DFT results

Crystal	Symmetry	System	Theory	Remark	Result
HgBeTe2	I-42d	temperature: 300, grain: 20, mass of: Hg, mass: 24.3	Boltzmann equation in r2SCAN, with Hg's mass set to 24.3	-	directionally averaged κ_L at room temperature from the r2SCAN phonon BTE with one element's mass altered 5.33 W/mK; largest eigenvalue of κ_lat (r2SCAN, phonon BTE, T = 300 K, one element's mass altered) 5.55 W/mK; r2SCAN BTE phonon thermal conductivity κ_ph in the direction of poorest heat conduction at room temperature, with one element assigned a different mass 4.88 W/mK; lattice thermal conductivity anisotropy κ_max/κ_min at room temperature with one element's mass changed (BTE, r2SCAN) 1.14; orientationally averaged lattice thermal conductivity κ_l at room temperature with monoisotopic elements and mass substitution on one species (Peierls–Boltzmann equation, r2SCAN) 5.50 W/mK; mean relative phonon linewidth at room temperature (BTE, r2SCAN, one element's mass changed) 2.70 %
Si2BP	I-42d	temperature: 300, mass of: B, mass: 28.1	Boltzmann equation in r2SCAN, with B's mass set to 28.1	-	directionally averaged κ_L at room temperature from the r2SCAN phonon BTE with one element's mass altered 127.11 W/mK; largest eigenvalue of κ_lat (r2SCAN, phonon BTE, T = 300 K, one element's mass altered) 127.95 W/mK; r2SCAN BTE phonon thermal conductivity κ_ph in the direction of poorest heat conduction at room temperature, with one element assigned a different mass 125.43 W/mK; lattice thermal conductivity anisotropy κ_max/κ_min at room temperature with one element's mass changed (BTE, r2SCAN) 1.02; orientationally averaged lattice thermal conductivity κ_l at room temperature with monoisotopic elements and mass substitution on one species (Peierls–Boltzmann equation, r2SCAN) 146.41 W/mK; mean relative phonon linewidth at room temperature (BTE, r2SCAN, one element's mass changed) 0.20 %
CuGa2AsTe2	I-4m2	temperature: 300, mass of: Te, mass: 79.0	Boltzmann equation in r2SCAN, with Te's mass set to 79	-	directionally averaged κ_L at room temperature from the r2SCAN phonon BTE with one element's mass altered 13.22 W/mK; largest eigenvalue of κ_lat (r2SCAN, phonon BTE, T = 300 K, one element's mass altered) 14.81 W/mK; r2SCAN BTE phonon thermal conductivity κ_ph in the direction of poorest heat conduction at room temperature, with one element assigned a different mass 10.03 W/mK; lattice thermal conductivity anisotropy κ_max/κ_min at room temperature with one element's mass changed (BTE, r2SCAN) 1.48; orientationally averaged lattice thermal conductivity κ_l at room temperature with monoisotopic elements and mass substitution on one species (Peierls–Boltzmann equation, r2SCAN) 13.41 W/mK; mean relative phonon linewidth at room temperature (BTE, r2SCAN, one element's mass changed) 1.10 %
Mg2TeSe	P-4m2	temperature: 300, mass of: Mg, mass: 65.4	Boltzmann equation in r2SCAN, with Mg's mass set to 65.4	-	directionally averaged κ_L at room temperature from the r2SCAN phonon BTE with one element's mass altered 10.76 W/mK; largest eigenvalue of κ_lat (r2SCAN, phonon BTE, T = 300 K, one element's mass altered) 11.32 W/mK; r2SCAN BTE phonon thermal conductivity κ_ph in the direction of poorest heat conduction at room temperature, with one element assigned a different mass 9.65 W/mK; lattice thermal conductivity anisotropy κ_max/κ_min at room temperature with one element's mass changed (BTE, r2SCAN) 1.17; orientationally averaged lattice thermal conductivity κ_l at room temperature with monoisotopic elements and mass substitution on one species (Peierls–Boltzmann equation, r2SCAN) 11.20 W/mK; mean relative phonon linewidth at room temperature (BTE, r2SCAN, one element's mass changed) 0.91 %
Cu3PSe2S2	C2	temperature: 300, mass of: P, mass: 74.9	Boltzmann equation in r2SCAN, with P's mass set to 74.9	-	directionally averaged κ_L at room temperature from the r2SCAN phonon BTE with one element's mass altered 3.24 W/mK; largest eigenvalue of κ_lat (r2SCAN, phonon BTE, T = 300 K, one element's mass altered) 3.61 W/mK; r2SCAN BTE phonon thermal conductivity κ_ph in the direction of poorest heat conduction at room temperature, with one element assigned a different mass 2.87 W/mK; lattice thermal conductivity anisotropy κ_max/κ_min at room temperature with one element's mass changed (BTE, r2SCAN) 1.26; orientationally averaged lattice thermal conductivity κ_l at room temperature with monoisotopic elements and mass substitution on one species (Peierls–Boltzmann equation, r2SCAN) 3.25 W/mK; mean relative phonon linewidth at room temperature (BTE, r2SCAN, one element's mass changed) 4.08 %
ilmenite-type NaNbO3	R-3	temperature: 300, grain: 20, mass of: Nb, mass: 121.8	Boltzmann equation in r2SCAN+rVV10, with Nb's mass set to 121.8	-	directionally averaged κ_L at room temperature from the r2SCAN phonon BTE with one element's mass altered 5.42 W/mK; largest eigenvalue of κ_lat (r2SCAN, phonon BTE, T = 300 K, one element's mass altered) 6.50 W/mK; r2SCAN BTE phonon thermal conductivity κ_ph in the direction of poorest heat conduction at room temperature, with one element assigned a different mass 3.28 W/mK; lattice thermal conductivity anisotropy κ_max/κ_min at room temperature with one element's mass changed (BTE, r2SCAN) 1.98; orientationally averaged lattice thermal conductivity κ_l at room temperature with monoisotopic elements and mass substitution on one species (Peierls–Boltzmann equation, r2SCAN) 5.42 W/mK; mean relative phonon linewidth at room temperature (BTE, r2SCAN, one element's mass changed) 2.38 %
AgHg2GaTe4	I-42m	temperature: 300, mass of: Hg, mass: 107.9	Boltzmann equation in r2SCAN+rVV10, with Hg's mass set to 107.9	-	directionally averaged κ_L at room temperature from the r2SCAN phonon BTE with one element's mass altered 0.71 W/mK; largest eigenvalue of κ_lat (r2SCAN, phonon BTE, T = 300 K, one element's mass altered) 0.74 W/mK; r2SCAN BTE phonon thermal conductivity κ_ph in the direction of poorest heat conduction at room temperature, with one element assigned a different mass 0.64 W/mK; lattice thermal conductivity anisotropy κ_max/κ_min at room temperature with one element's mass changed (BTE, r2SCAN) 1.16; orientationally averaged lattice thermal conductivity κ_l at room temperature with monoisotopic elements and mass substitution on one species (Peierls–Boltzmann equation, r2SCAN) 0.71 W/mK; mean relative phonon linewidth at room temperature (BTE, r2SCAN, one element's mass changed) 7.02 %
Mg4ZnSe5	R3m	temperature: 300, grain: 20, mass of: Zn, mass: 112.4	Boltzmann equation in r2SCAN+rVV10, with Zn's mass set to 112.4	-	directionally averaged κ_L at room temperature from the r2SCAN phonon BTE with one element's mass altered 10.04 W/mK; largest eigenvalue of κ_lat (r2SCAN, phonon BTE, T = 300 K, one element's mass altered) 11.90 W/mK; r2SCAN BTE phonon thermal conductivity κ_ph in the direction of poorest heat conduction at room temperature, with one element assigned a different mass 6.31 W/mK; lattice thermal conductivity anisotropy κ_max/κ_min at room temperature with one element's mass changed (BTE, r2SCAN) 1.89; orientationally averaged lattice thermal conductivity κ_l at room temperature with monoisotopic elements and mass substitution on one species (Peierls–Boltzmann equation, r2SCAN) 10.71 W/mK; mean relative phonon linewidth at room temperature (BTE, r2SCAN, one element's mass changed) 0.84 %
CsHoTe2	R-3m	temperature: 300, mass of: Cs, mass: 23.0	Boltzmann equation in r2SCAN+rVV10, with Cs's mass set to 23	-	directionally averaged κ_L at room temperature from the r2SCAN phonon BTE with one element's mass altered 2.81 W/mK; largest eigenvalue of κ_lat (r2SCAN, phonon BTE, T = 300 K, one element's mass altered) 3.12 W/mK; r2SCAN BTE phonon thermal conductivity κ_ph in the direction of poorest heat conduction at room temperature, with one element assigned a different mass 2.18 W/mK; lattice thermal conductivity anisotropy κ_max/κ_min at room temperature with one element's mass changed (BTE, r2SCAN) 1.43; orientationally averaged lattice thermal conductivity κ_l at room temperature with monoisotopic elements and mass substitution on one species (Peierls–Boltzmann equation, r2SCAN) 2.85 W/mK; mean relative phonon linewidth at room temperature (BTE, r2SCAN, one element's mass changed) 1.70 %
MgCd2Se3	Imm2	temperature: 300, mass of: Cd, mass: 200.6	Boltzmann equation in r2SCAN+rVV10, with Cd's mass set to 200.6	-	directionally averaged κ_L at room temperature from the r2SCAN phonon BTE with one element's mass altered 4.04 W/mK; largest eigenvalue of κ_lat (r2SCAN, phonon BTE, T = 300 K, one element's mass altered) 4.75 W/mK; r2SCAN BTE phonon thermal conductivity κ_ph in the direction of poorest heat conduction at room temperature, with one element assigned a different mass 3.31 W/mK; lattice thermal conductivity anisotropy κ_max/κ_min at room temperature with one element's mass changed (BTE, r2SCAN) 1.43; orientationally averaged lattice thermal conductivity κ_l at room temperature with monoisotopic elements and mass substitution on one species (Peierls–Boltzmann equation, r2SCAN) 4.12 W/mK; mean relative phonon linewidth at room temperature (BTE, r2SCAN, one element's mass changed) 1.82 %
Ba2Ga2O5	Pbca	temperature: 300, mass of: Ba, mass: 87.6	Boltzmann equation in r2SCAN, with Ba's mass set to 87.6	-	directionally averaged κ_L at room temperature from the r2SCAN phonon BTE with one element's mass altered 2.07 W/mK; largest eigenvalue of κ_lat (r2SCAN, phonon BTE, T = 300 K, one element's mass altered) 2.48 W/mK; r2SCAN BTE phonon thermal conductivity κ_ph in the direction of poorest heat conduction at room temperature, with one element assigned a different mass 1.55 W/mK; lattice thermal conductivity anisotropy κ_max/κ_min at room temperature with one element's mass changed (BTE, r2SCAN) 1.60; orientationally averaged lattice thermal conductivity κ_l at room temperature with monoisotopic elements and mass substitution on one species (Peierls–Boltzmann equation, r2SCAN) 2.11 W/mK; mean relative phonon linewidth at room temperature (BTE, r2SCAN, one element's mass changed) 2.65 %
BiScO4	P2/c	temperature: 300, mass of: Bi, mass: 45.0	Boltzmann equation in r2SCAN, with Bi's mass set to 45	-	directionally averaged κ_L at room temperature from the r2SCAN phonon BTE with one element's mass altered 14.39 W/mK; largest eigenvalue of κ_lat (r2SCAN, phonon BTE, T = 300 K, one element's mass altered) 15.50 W/mK; r2SCAN BTE phonon thermal conductivity κ_ph in the direction of poorest heat conduction at room temperature, with one element assigned a different mass 13.49 W/mK; lattice thermal conductivity anisotropy κ_max/κ_min at room temperature with one element's mass changed (BTE, r2SCAN) 1.15; orientationally averaged lattice thermal conductivity κ_l at room temperature with monoisotopic elements and mass substitution on one species (Peierls–Boltzmann equation, r2SCAN) 14.40 W/mK; mean relative phonon linewidth at room temperature (BTE, r2SCAN, one element's mass changed) 1.17 %
YbMg2Bi2	P-3m1	temperature: 300, mass of: Mg, mass: 61.0	Boltzmann equation in r2SCAN, with Mg's mass set to 61	without scattering by electrons	directionally averaged κ_L at room temperature from the r2SCAN phonon BTE with one element's mass altered 2.84 W/mK; largest eigenvalue of κ_lat (r2SCAN, phonon BTE, T = 300 K, one element's mass altered) 3.37 W/mK; r2SCAN BTE phonon thermal conductivity κ_ph in the direction of poorest heat conduction at room temperature, with one element assigned a different mass 2.57 W/mK; lattice thermal conductivity anisotropy κ_max/κ_min at room temperature with one element's mass changed (BTE, r2SCAN) 1.31; orientationally averaged lattice thermal conductivity κ_l at room temperature with monoisotopic elements and mass substitution on one species (Peierls–Boltzmann equation, r2SCAN) 2.86 W/mK; κ_L along a at room temperature (BTE, r2SCAN, one element's mass modified) 2.57 W/mK
CaAu2O4	I41/a	temperature: 300, mass of: Ca, mass: 300.0	Boltzmann equation in r2SCAN, with Ca's mass set to 300	-	directionally averaged κ_L at room temperature from the r2SCAN phonon BTE with one element's mass altered 7.61 W/mK; largest eigenvalue of κ_lat (r2SCAN, phonon BTE, T = 300 K, one element's mass altered) 8.47 W/mK; r2SCAN BTE phonon thermal conductivity κ_ph in the direction of poorest heat conduction at room temperature, with one element assigned a different mass 7.18 W/mK; lattice thermal conductivity anisotropy κ_max/κ_min at room temperature with one element's mass changed (BTE, r2SCAN) 1.18; orientationally averaged lattice thermal conductivity κ_l at room temperature with monoisotopic elements and mass substitution on one species (Peierls–Boltzmann equation, r2SCAN) 7.72 W/mK; mean relative phonon linewidth at room temperature (BTE, r2SCAN, one element's mass changed) 0.87 %
MgGaAlSe4	I-4	temperature: 300, mass of: Se, mass: 32.1	Boltzmann equation in r2SCAN+rVV10, with Se's mass set to 32.1	-	directionally averaged κ_L at room temperature from the r2SCAN phonon BTE with one element's mass altered 9.00 W/mK; largest eigenvalue of κ_lat (r2SCAN, phonon BTE, T = 300 K, one element's mass altered) 11.05 W/mK; r2SCAN BTE phonon thermal conductivity κ_ph in the direction of poorest heat conduction at room temperature, with one element assigned a different mass 7.97 W/mK; lattice thermal conductivity anisotropy κ_max/κ_min at room temperature with one element's mass changed (BTE, r2SCAN) 1.39; orientationally averaged lattice thermal conductivity κ_l at room temperature with monoisotopic elements and mass substitution on one species (Peierls–Boltzmann equation, r2SCAN) 9.21 W/mK; mean relative phonon linewidth at room temperature (BTE, r2SCAN, one element's mass changed) 0.80 %
HgGaSbTe	Pmn2_1	temperature: 300, grain: 20, mass of: Hg, mass: 69.7	Boltzmann equation in r2SCAN+rVV10, with Hg's mass set to 69.7	without scattering by electrons	directionally averaged κ_L at room temperature from the r2SCAN phonon BTE with one element's mass altered 1.84 W/mK; largest eigenvalue of κ_lat (r2SCAN, phonon BTE, T = 300 K, one element's mass altered) 2.55 W/mK; r2SCAN BTE phonon thermal conductivity κ_ph in the direction of poorest heat conduction at room temperature, with one element assigned a different mass 1.27 W/mK; lattice thermal conductivity anisotropy κ_max/κ_min at room temperature with one element's mass changed (BTE, r2SCAN) 2.00; orientationally averaged lattice thermal conductivity κ_l at room temperature with monoisotopic elements and mass substitution on one species (Peierls–Boltzmann equation, r2SCAN) 1.85 W/mK; κ_L along a at room temperature (BTE, r2SCAN, one element's mass modified) 2.55 W/mK
Sc6TeO12	R-3	temperature: 300, mass of: Te, mass: 183.8	Boltzmann equation in r2SCAN, with Te's mass set to 183.8	-	directionally averaged κ_L at room temperature from the r2SCAN phonon BTE with one element's mass altered 7.58 W/mK; largest eigenvalue of κ_lat (r2SCAN, phonon BTE, T = 300 K, one element's mass altered) 8.80 W/mK; r2SCAN BTE phonon thermal conductivity κ_ph in the direction of poorest heat conduction at room temperature, with one element assigned a different mass 6.97 W/mK; lattice thermal conductivity anisotropy κ_max/κ_min at room temperature with one element's mass changed (BTE, r2SCAN) 1.26; orientationally averaged lattice thermal conductivity κ_l at room temperature with monoisotopic elements and mass substitution on one species (Peierls–Boltzmann equation, r2SCAN) 7.61 W/mK; mean relative phonon linewidth at room temperature (BTE, r2SCAN, one element's mass changed) 1.90 %
Rh2O3(II)-type In2O3	-	temperature: 300, grain: 20, mass of: In, mass: 69.7	Boltzmann equation in r2SCAN, with In's mass set to 69.7	-	directionally averaged κ_L at room temperature from the r2SCAN phonon BTE with one element's mass altered 12.85 W/mK; largest eigenvalue of κ_lat (r2SCAN, phonon BTE, T = 300 K, one element's mass altered) 13.18 W/mK; r2SCAN BTE phonon thermal conductivity κ_ph in the direction of poorest heat conduction at room temperature, with one element assigned a different mass 12.58 W/mK; lattice thermal conductivity anisotropy κ_max/κ_min at room temperature with one element's mass changed (BTE, r2SCAN) 1.05; orientationally averaged lattice thermal conductivity κ_l at room temperature with monoisotopic elements and mass substitution on one species (Peierls–Boltzmann equation, r2SCAN) 12.87 W/mK; mean relative phonon linewidth at room temperature (BTE, r2SCAN, one element's mass changed) 1.60 %
HfW2O8	C2/m	temperature: 300, mass of: W, mass: 96.0	Boltzmann equation in r2SCAN+rVV10, with W's mass set to 96	-	directionally averaged κ_L at room temperature from the r2SCAN phonon BTE with one element's mass altered 3.66 W/mK; largest eigenvalue of κ_lat (r2SCAN, phonon BTE, T = 300 K, one element's mass altered) 4.65 W/mK; r2SCAN BTE phonon thermal conductivity κ_ph in the direction of poorest heat conduction at room temperature, with one element assigned a different mass 2.01 W/mK; lattice thermal conductivity anisotropy κ_max/κ_min at room temperature with one element's mass changed (BTE, r2SCAN) 2.31; orientationally averaged lattice thermal conductivity κ_l at room temperature with monoisotopic elements and mass substitution on one species (Peierls–Boltzmann equation, r2SCAN) 3.66 W/mK; mean relative phonon linewidth at room temperature (BTE, r2SCAN, one element's mass changed) 3.46 %
La2GaTe	Cmcm	temperature: 300, mass of: Te, mass: 64.0	Boltzmann equation in r2SCAN+rVV10, with Te's mass set to 64	without scattering by electrons or spins; metallic, and in good metals electrons carry most of the heat; the lattice part leaves out scattering by electrons, so may be too high	directionally averaged κ_L at room temperature from the r2SCAN phonon BTE with one element's mass altered 4.72 W/mK; largest eigenvalue of κ_lat (r2SCAN, phonon BTE, T = 300 K, one element's mass altered) 6.08 W/mK; r2SCAN BTE phonon thermal conductivity κ_ph in the direction of poorest heat conduction at room temperature, with one element assigned a different mass 2.47 W/mK; lattice thermal conductivity anisotropy κ_max/κ_min at room temperature with one element's mass changed (BTE, r2SCAN) 2.46; orientationally averaged lattice thermal conductivity κ_l at room temperature with monoisotopic elements and mass substitution on one species (Peierls–Boltzmann equation, r2SCAN) 4.74 W/mK; κ_L along a at room temperature (BTE, r2SCAN, one element's mass modified) 6.08 W/mK
Mg3TeO6	R-3	temperature: 300, mass of: Mg, mass: 164.9	Boltzmann equation in r2SCAN, with Mg's mass set to 164.9	-	directionally averaged κ_L at room temperature from the r2SCAN phonon BTE with one element's mass altered 6.55 W/mK; largest eigenvalue of κ_lat (r2SCAN, phonon BTE, T = 300 K, one element's mass altered) 6.80 W/mK; r2SCAN BTE phonon thermal conductivity κ_ph in the direction of poorest heat conduction at room temperature, with one element assigned a different mass 6.07 W/mK; lattice thermal conductivity anisotropy κ_max/κ_min at room temperature with one element's mass changed (BTE, r2SCAN) 1.12; orientationally averaged lattice thermal conductivity κ_l at room temperature with monoisotopic elements and mass substitution on one species (Peierls–Boltzmann equation, r2SCAN) 6.69 W/mK; mean relative phonon linewidth at room temperature (BTE, r2SCAN, one element's mass changed) 2.20 %
perovskite LaScO3	-	temperature: 300, mass of: La, mass: 164.9	Boltzmann equation in r2SCAN, with La's mass set to 164.9	-	directionally averaged κ_L at room temperature from the r2SCAN phonon BTE with one element's mass altered 5.25 W/mK; largest eigenvalue of κ_lat (r2SCAN, phonon BTE, T = 300 K, one element's mass altered) 5.66 W/mK; r2SCAN BTE phonon thermal conductivity κ_ph in the direction of poorest heat conduction at room temperature, with one element assigned a different mass 4.75 W/mK; lattice thermal conductivity anisotropy κ_max/κ_min at room temperature with one element's mass changed (BTE, r2SCAN) 1.19; orientationally averaged lattice thermal conductivity κ_l at room temperature with monoisotopic elements and mass substitution on one species (Peierls–Boltzmann equation, r2SCAN) 5.26 W/mK; mean relative phonon linewidth at room temperature (BTE, r2SCAN, one element's mass changed) 2.68 %
spinel MgRh2O4	-	temperature: 300, mass of: Mg, mass: 65.4	Boltzmann equation in r2SCAN, with Mg's mass set to 65.4	-	directionally averaged κ_L at room temperature from the r2SCAN phonon BTE with one element's mass altered 49.49 W/mK; largest eigenvalue of κ_lat (r2SCAN, phonon BTE, T = 300 K, one element's mass altered) 49.49 W/mK; r2SCAN BTE phonon thermal conductivity κ_ph in the direction of poorest heat conduction at room temperature, with one element assigned a different mass 49.49 W/mK; lattice thermal conductivity anisotropy κ_max/κ_min at room temperature with one element's mass changed (BTE, r2SCAN) 1.00; orientationally averaged lattice thermal conductivity κ_l at room temperature with monoisotopic elements and mass substitution on one species (Peierls–Boltzmann equation, r2SCAN) 52.90 W/mK; mean relative phonon linewidth at room temperature (BTE, r2SCAN, one element's mass changed) 0.32 %
Mg2HgZnSe4	I-42m	temperature: 300, mass of: Zn, mass: 112.4	Boltzmann equation in r2SCAN+rVV10, with Zn's mass set to 112.4	-	directionally averaged κ_L at room temperature from the r2SCAN phonon BTE with one element's mass altered 2.30 W/mK; largest eigenvalue of κ_lat (r2SCAN, phonon BTE, T = 300 K, one element's mass altered) 2.58 W/mK; r2SCAN BTE phonon thermal conductivity κ_ph in the direction of poorest heat conduction at room temperature, with one element assigned a different mass 1.75 W/mK; lattice thermal conductivity anisotropy κ_max/κ_min at room temperature with one element's mass changed (BTE, r2SCAN) 1.48; orientationally averaged lattice thermal conductivity κ_l at room temperature with monoisotopic elements and mass substitution on one species (Peierls–Boltzmann equation, r2SCAN) 2.35 W/mK; mean relative phonon linewidth at room temperature (BTE, r2SCAN, one element's mass changed) 2.04 %